Computed values

monoclinic hafnium dioxide (P21/c), W–Mg defect pair (W_Hf–Mg_Hf), charge -2, spin 1, about C1 symmetry, nucleus: O with 1 W at 1.96 Å, 1 Hf at 1.99 Å and 1 Mg at 2.17 Å, 1.96 Å from the atom with the most spin; r²SCAN on HSE06 geometries; quadrupole coupling eQVzz/h of ¹⁷O: -2.51 MHz; net spin on the atom (in its Voronoi cell): 0.069 electrons
θ-aluminium oxide (C2/m), N–Mg defect pair (N_O–Mg_Al), charge +1, spin 1/2, on the O site with 3 Al at a mean 1.83 Å and the Al site with 6 O at a mean 1.93 Å, about C1 symmetry, nucleus: O with 3 Al at 1.78 to 2.02 Å and 1 Mg at 2.02 Å, 3.08 Å from the atom with the most spin; r²SCAN on HSE06 geometries; quadrupole coupling eQVzz/h of ¹⁷O: 2.39 MHz; net spin on the atom (in its Voronoi cell): 0.012 electrons